| formula | space group | system | theory | remark | result | measured |
|---|---|---|---|---|---|---|
| Fe6H | P4/mmm | - | r2SCAN | - | bulk modulus 174 GPa | - |
| BiGaZrO5 | C2 | no spin | r2SCAN+rVV10 | - | average volume per atom 12.8 Å³ per atom | - |
| MoNi$_{4}$P | #51 | - | r2SCAN | the magnetic order is undecided | magnetic moment 0.30 μB/atom | - |
| ZrSeS | #11 | start: r²SCAN | GW (G0W0@r2SCAN) | - | calculated bandgap 1.56 eV | ZrSeS (P-3m1): band gap 1.46 eV (single crystal, n-type, approximate) |
| HgMnTe | #129 | - | r2SCAN+rVV10 | - | bulk modulus 18 GPa | - |
| Ni$_{2}$InSb$_{3}$ | #1 | - | r2SCAN+rVV10 | - | E$_{f}$ -0.19 eV atom⁻¹ | - |
| Zr$_{2}$Mo$_{2}$Si | #2 | - | r2SCAN | - | average volume per atom 17.9 Å³ per atom | - |
| FeRu$_{2}$B | #187 | - | r2SCAN | - | average volume per atom 11.7 Å³ per atom | - |